Simulation summary

With HSE06 hybrid DFT, we obtain for P in place of Ge at the interface of NiGe(212) on Ge(001) (1.55×10¹⁴ per cm²) (remark: a coarse k-mesh; an idealized interface; the same calculation in r2SCAN failed its lab check) a change in electron barrier height upon doping of -0.02 eV. Calculations on Al in place of Si at the interface of TiSi(001) on Si(111) (1.95×10¹⁴ per cm²) with HSE06 hybrid DFT (remark: a nearly equal site gives another shift; an idealized interface; the same calculation in r2SCAN failed its lab check) yield a change in electron barrier height upon doping of 0.47 eV.